[r2SCAN+rVV10] CaLaCo [#12]: bare plasma frequency ω_pl = 1.82 eV, r.m.s. Fermi speed = 2.22 ×10⁵ m/s, ρ_0λ product = 35.9 ×10⁻¹⁶ Ω m², minimum unscreened plasma frequency = 1.38 eV, maximum Drude plasma frequency = 2.16 eV, ρλ along the most favorable axis = 26.0 ×10⁻¹⁶ Ω m²
[r²SCAN] PaSnN [#129]: bare plasma frequency ω_pl = 3.10 eV, r.m.s. Fermi speed = 3.15 ×10⁵ m/s, ρ_0λ product = 20.6 ×10⁻¹⁶ Ω m², minimum unscreened plasma frequency = 0.72 eV, maximum Drude plasma frequency = 3.76 eV, ρλ along the most favorable axis = 14.4 ×10⁻¹⁶ Ω m²
[r²SCAN] Mg3NiCu2 [#65]: bare plasma frequency ω_pl = 6.94 eV, r.m.s. Fermi speed = 8.39 ×10⁵ m/s, ρ_0λ product = 8.93 ×10⁻¹⁶ Ω m², minimum unscreened plasma frequency = 6.49 eV, maximum Drude plasma frequency = 7.21 eV, ρλ along the most favorable axis = 8.52 ×10⁻¹⁶ Ω m²
[r2SCAN+rVV10] Cs6PaO6 [R-3]: bare plasma frequency ω_pl = 0.84 eV, r.m.s. Fermi speed = 1.12 ×10⁵ m/s, ρ_0λ product = 83.3 ×10⁻¹⁶ Ω m², minimum unscreened plasma frequency = 0.77 eV, maximum Drude plasma frequency = 0.96 eV, ρλ along the most favorable axis = 67.2 ×10⁻¹⁶ Ω m²
[r²SCAN] SrPdZn4 [#51]: bare plasma frequency ω_pl = 4.82 eV, r.m.s. Fermi speed = 6.56 ×10⁵ m/s, ρ_0λ product = 15.2 ×10⁻¹⁶ Ω m², minimum unscreened plasma frequency = 3.39 eV, maximum Drude plasma frequency = 5.67 eV, ρλ along the most favorable axis = 11.9 ×10⁻¹⁶ Ω m²
[r²SCAN] L21 Pd2MnSn: bare plasma frequency ω_pl = 6.80 eV, r.m.s. Fermi speed = 8.75 ×10⁵ m/s, ρ_0λ product = 9.57 ×10⁻¹⁶ Ω m², transport spin polarization = 33 %
[r²SCAN] Pd4AuGa [#65]: bare plasma frequency ω_pl = 4.95 eV, r.m.s. Fermi speed = 6.18 ×10⁵ m/s, ρ_0λ product = 13.9 ×10⁻¹⁶ Ω m², minimum unscreened plasma frequency = 3.68 eV, maximum Drude plasma frequency = 5.80 eV, ρλ along the most favorable axis = 10.1 ×10⁻¹⁶ Ω m²
[r²SCAN] MgPd6In3 [#11]: bare plasma frequency ω_pl = 5.11 eV, r.m.s. Fermi speed = 7.05 ×10⁵ m/s, ρ_0λ product = 14.3 ×10⁻¹⁶ Ω m², minimum unscreened plasma frequency = 4.10 eV, maximum Drude plasma frequency = 6.16 eV, ρλ along the most favorable axis = 10.1 ×10⁻¹⁶ Ω m²
[r2SCAN+rVV10] PrAs [Fm-3m]: bare plasma frequency ω_pl = 1.88 eV, r.m.s. Fermi speed = 6.62 ×10⁵ m/s, ρ_0λ product = 93.4 ×10⁻¹⁶ Ω m²
[r²SCAN] Ag2MnV2Se6 [C2/m]: bare plasma frequency ω_pl = 0.32 eV, r.m.s. Fermi speed = 1.16 ×10⁵ m/s, ρ_0λ product = 599 ×10⁻¹⁶ Ω m², minimum unscreened plasma frequency = 0.25 eV, maximum Drude plasma frequency = 0.37 eV, ρλ along the most favorable axis = 419 ×10⁻¹⁶ Ω m²
[r²SCAN] ZrIrPdZn [F-43m]: bare plasma frequency ω_pl = 5.35 eV, r.m.s. Fermi speed = 5.81 ×10⁵ m/s, ρ_0λ product = 10.3 ×10⁻¹⁶ Ω m²
[r²SCAN] Zr5RuCu4 [P4/mmm]: bare plasma frequency ω_pl = 3.53 eV, r.m.s. Fermi speed = 3.83 ×10⁵ m/s, ρ_0λ product = 16.2 ×10⁻¹⁶ Ω m², minimum unscreened plasma frequency = 2.13 eV, maximum Drude plasma frequency = 4.06 eV, ρλ along the most favorable axis = 12.4 ×10⁻¹⁶ Ω m²
[r²SCAN] ZrNb2V9 [#166]: bare plasma frequency ω_pl = 2.12 eV, r.m.s. Fermi speed = 1.54 ×10⁵ m/s, ρ_0λ product = 19.4 ×10⁻¹⁶ Ω m², minimum unscreened plasma frequency = 1.65 eV, maximum Drude plasma frequency = 2.32 eV, ρλ along the most favorable axis = 16.9 ×10⁻¹⁶ Ω m²
[r²SCAN] Ni5ZnAl2 [#139]: bare plasma frequency ω_pl = 4.67 eV, r.m.s. Fermi speed = 4.27 ×10⁵ m/s, ρ_0λ product = 10.1 ×10⁻¹⁶ Ω m², minimum unscreened plasma frequency = 3.38 eV, maximum Drude plasma frequency = 5.20 eV, ρλ along the most favorable axis = 8.07 ×10⁻¹⁶ Ω m²
[r²SCAN] BaAl2Ge2 [I4/mmm]: bare plasma frequency ω_pl = 6.25 eV, r.m.s. Fermi speed = 12.1 ×10⁵ m/s, ρ_0λ product = 16.3 ×10⁻¹⁶ Ω m², minimum unscreened plasma frequency = 1.80 eV, maximum Drude plasma frequency = 7.54 eV, ρλ along the most favorable axis = 11.4 ×10⁻¹⁶ Ω m²
[r²SCAN] Mn3NiIr12 [#123]: bare plasma frequency ω_pl = 4.74 eV, r.m.s. Fermi speed = 3.50 ×10⁵ m/s, ρ_0λ product = 8.72 ×10⁻¹⁶ Ω m², minimum unscreened plasma frequency = 4.01 eV, maximum Drude plasma frequency = 5.06 eV, ρλ along the most favorable axis = 7.71 ×10⁻¹⁶ Ω m²
[r²SCAN] Zr5Ru6Al [#71]: bare plasma frequency ω_pl = 3.67 eV, r.m.s. Fermi speed = 6.20 ×10⁵ m/s, ρ_0λ product = 24.4 ×10⁻¹⁶ Ω m², minimum unscreened plasma frequency = 3.44 eV, maximum Drude plasma frequency = 3.90 eV, ρλ along the most favorable axis = 21.4 ×10⁻¹⁶ Ω m²
[r²SCAN] ScMgAu6 [C2/m]: bare plasma frequency ω_pl = 5.22 eV, r.m.s. Fermi speed = 7.02 ×10⁵ m/s, ρ_0λ product = 13.4 ×10⁻¹⁶ Ω m², minimum unscreened plasma frequency = 4.85 eV, maximum Drude plasma frequency = 5.52 eV, ρλ along the most favorable axis = 12.3 ×10⁻¹⁶ Ω m²
[r²SCAN] SrMg3Rh2 [#191]: bare plasma frequency ω_pl = 3.76 eV, r.m.s. Fermi speed = 5.33 ×10⁵ m/s, ρ_0λ product = 19.7 ×10⁻¹⁶ Ω m², minimum unscreened plasma frequency = 2.80 eV, maximum Drude plasma frequency = 5.18 eV, ρλ along the most favorable axis = 11.6 ×10⁻¹⁶ Ω m²
[r2SCAN+rVV10] BaNi4Bi12 [#204]: bare plasma frequency ω_pl = 3.85 eV, r.m.s. Fermi speed = 4.96 ×10⁵ m/s, ρ_0λ product = 17.8 ×10⁻¹⁶ Ω m²
[r²SCAN] YAgPb [P-62m]: bare plasma frequency ω_pl = 1.28 eV, r.m.s. Fermi speed = 3.47 ×10⁵ m/s, ρ_0λ product = 109 ×10⁻¹⁶ Ω m², minimum unscreened plasma frequency = 1.04 eV, maximum Drude plasma frequency = 1.67 eV, ρλ along the most favorable axis = 69.9 ×10⁻¹⁶ Ω m²
[r²SCAN] MgZr2Co3 [#123]: bare plasma frequency ω_pl = 3.24 eV, r.m.s. Fermi speed = 4.18 ×10⁵ m/s, ρ_0λ product = 21.2 ×10⁻¹⁶ Ω m², minimum unscreened plasma frequency = 2.31 eV, maximum Drude plasma frequency = 3.61 eV, ρλ along the most favorable axis = 16.9 ×10⁻¹⁶ Ω m²
[r²SCAN] La3NiRh2In2Sn [#38]: bare plasma frequency ω_pl = 2.70 eV, r.m.s. Fermi speed = 3.24 ×10⁵ m/s, ρ_0λ product = 23.7 ×10⁻¹⁶ Ω m², minimum unscreened plasma frequency = 2.20 eV, maximum Drude plasma frequency = 3.45 eV, ρλ along the most favorable axis = 14.6 ×10⁻¹⁶ Ω m²
[r²SCAN] V2CuGa [#47]: bare plasma frequency ω_pl = 3.71 eV, r.m.s. Fermi speed = 3.94 ×10⁵ m/s, ρ_0λ product = 14.9 ×10⁻¹⁶ Ω m², minimum unscreened plasma frequency = 2.97 eV, maximum Drude plasma frequency = 4.13 eV, ρλ along the most favorable axis = 12.6 ×10⁻¹⁶ Ω m²
[r²SCAN] Nb4Ru5Ir [#2]: bare plasma frequency ω_pl = 4.07 eV, r.m.s. Fermi speed = 4.13 ×10⁵ m/s, ρ_0λ product = 13.3 ×10⁻¹⁶ Ω m², minimum unscreened plasma frequency = 3.45 eV, maximum Drude plasma frequency = 4.81 eV, ρλ along the most favorable axis = 9.61 ×10⁻¹⁶ Ω m²
[r²SCAN] Mg4IrPd2 [#166]: bare plasma frequency ω_pl = 4.80 eV, r.m.s. Fermi speed = 6.99 ×10⁵ m/s, ρ_0λ product = 16.3 ×10⁻¹⁶ Ω m², minimum unscreened plasma frequency = 4.65 eV, maximum Drude plasma frequency = 5.07 eV, ρλ along the most favorable axis = 14.7 ×10⁻¹⁶ Ω m²
[r²SCAN] Y2Rh2Au [#127]: bare plasma frequency ω_pl = 3.57 eV, r.m.s. Fermi speed = 4.25 ×10⁵ m/s, ρ_0λ product = 17.4 ×10⁻¹⁶ Ω m², minimum unscreened plasma frequency = 3.38 eV, maximum Drude plasma frequency = 3.93 eV, ρλ along the most favorable axis = 15.7 ×10⁻¹⁶ Ω m²
[r²SCAN] Sc4Rh2Pd3 [#164]: bare plasma frequency ω_pl = 4.02 eV, r.m.s. Fermi speed = 4.44 ×10⁵ m/s, ρ_0λ product = 14.4 ×10⁻¹⁶ Ω m², minimum unscreened plasma frequency = 3.67 eV, maximum Drude plasma frequency = 4.64 eV, ρλ along the most favorable axis = 10.5 ×10⁻¹⁶ Ω m²
[r²SCAN] V2PtC [P63/mmc]: bare plasma frequency ω_pl = 5.00 eV, r.m.s. Fermi speed = 4.51 ×10⁵ m/s, ρ_0λ product = 9.26 ×10⁻¹⁶ Ω m², minimum unscreened plasma frequency = 3.37 eV, maximum Drude plasma frequency = 5.65 eV, ρλ along the most favorable axis = 7.28 ×10⁻¹⁶ Ω m²
[r2SCAN+rVV10] Ag3Bi3MnSe8 [R-3m]: bare plasma frequency ω_pl = 1.98 eV, r.m.s. Fermi speed = 3.30 ×10⁵ m/s, ρ_0λ product = 45.4 ×10⁻¹⁶ Ω m², minimum unscreened plasma frequency = 1.84 eV, maximum Drude plasma frequency = 2.04 eV, ρλ along the most favorable axis = 43.1 ×10⁻¹⁶ Ω m²
[r²SCAN] Pd5Ge [#12]: bare plasma frequency ω_pl = 5.20 eV, r.m.s. Fermi speed = 5.30 ×10⁵ m/s, ρ_0λ product = 10.3 ×10⁻¹⁶ Ω m², minimum unscreened plasma frequency = 4.53 eV, maximum Drude plasma frequency = 5.53 eV, ρλ along the most favorable axis = 8.35 ×10⁻¹⁶ Ω m²
[r²SCAN] YbCoC2 [#38]: bare plasma frequency ω_pl = 1.65 eV, r.m.s. Fermi speed = 1.67 ×10⁵ m/s, ρ_0λ product = 37.4 ×10⁻¹⁶ Ω m², minimum unscreened plasma frequency = 1.35 eV, maximum Drude plasma frequency = 1.83 eV, ρλ along the most favorable axis = 30.3 ×10⁻¹⁶ Ω m²